Calculated properties

crystal & system & method & remark & result \\
\hline
amorphous Ga-Zn oxide (Ga:Zn = 1:5) & O atom (neighbours Zn at 1.90 Å (which has 3 O), Zn at 1.93 Å (3 O), Zn at 1.95 Å (5 O), Zn at 2.04 Å (5 O)), defect-free, quenched sample 2, 1 eV broadening, energy scale calibrated to ZnO's measured peak & LAK with a full core hole on r2SCAN geometries & such values missed their lab check; a learned potential made the glass & O K-edge onset energy (σ = 0.25 Mb) 531.81 eV; intensity-weighted mean energy of the O K-edge absorption (528–548 eV) 538.66 eV; O K-edge XANES peak energy (peak 1 of 4) 532.8 eV; energy position of oxygen K-edge XANES peak 2 of 4 536.4 eV; E_peak (O K-edge absorption, peak 3 of 4) 541.4 eV; 4th peak energy in O K-XANES (of 4 peaks) 545.4 eV \\
amorphous 2:1:2 indium-gallium-zinc oxide & Zn atom (neighbours O at 2.03, 2.03 and 2.05 Å; H at 1.54 Å; nearest metal Zn at 2.67 Å; 1.54 Å from the defect) at an O vacancy with one H 2.2 Å away (charge -1; as H on metal; the missing O was bonded to 1 In and 3 Zn; the metals nearest to the vacant site are Zn at 1.5 Å, In at 1.9 Å, Zn at 2.4 Å, Zn at 2.5 Å and Zn at 3.7 Å) & HSE06 on r2SCAN geometries & such values missed their lab check; a learned potential made the glass; metals trap two of the electrons, and in HSE06 such forms are almost never as stable as charge +1 & electric quadrupole interaction constant C_Q(⁶⁷Zn) -33.3 MHz; electric field gradient asymmetry parameter 0.72 \\
monoclinic O2Zr & Fe-for-Zr substitution, charge -2, spin 2, about C1 symmetry, nucleus: Fe with 6 O at 2.09 to 2.34 Å, part of the defect and with the most spin & HSE06 & - & net spin within the atom's Voronoi cell 3.742 electrons; site-projected net spin of s character (PAW sphere) 0.014 electrons; l = 1 component of the spin population in the atom's PAW sphere 0.016 electrons; d-orbital spin population in the atom's PAW sphere 3.664 electrons \\
thermal ALD of HfN on Hf/N-terminated HfN(100) from Hf(N(CH3)2)4, then (CH3)2NNH2 & doses: 10 Pa for 2 s then 100 Pa for 10 s, with 5 s purges & a mean-field microkinetic model on optB88-vdW//rev-vdW-DF2 (worse than guessing on published processes) & this model missed its lab check; the model lacks some of a nitride's states, so a lack of growth may be false; growth from the precursor alone may be false; the model has no sink for the precursor's carbon, so any that stays limits growth; saturation is unsure, as dense layers rebuild the surface; unlimited, CVD-like growth from an endless supply of gas, off the film's composition, with solid C favoured & net growth per cycle of hafnium at a deposition temperature of 400 °C 4.7 atoms/nm²; net growth per cycle of nitrogen at a deposition temperature of 400 °C 6.2 atoms/nm² \\